Simulation summary

Q: What does r2SCAN+rVV10 give for the reaction Ru(chd)(CO)3 → C9H7O3Ru* + H* (by C-H scission; Ru(chd)(CO)3 = tricarbonyl(1,3-cyclohexadiene)ruthenium) at a full inhibitor layer of butylphosphonic acid (bound by BuPO3H2 → PC4H10O3* + ½ H2; 5.7 per nm²), less one molecule per cell, on bare Ru(0001) surface (lateral cell area: 1.57 nm²) (remark: the reference layer relaxed to a lower form)?
A: The reacting C-H distance at the transition state is 1.71 Å, the reacting H-Ru distance at the transition state is 2.06 Å and the reacting C-Ru distance at the transition state is 2.49 Å.